First-principles data

| crystal | symmetry | theory | dNN(Ni–As) [angstrom] | dNN(Gd–As) [angstrom] |
|---|---|---|---|---|
| GdNi2As2 | I4/mmm, tetragonal | r²SCAN | 2.34 | 3.13 |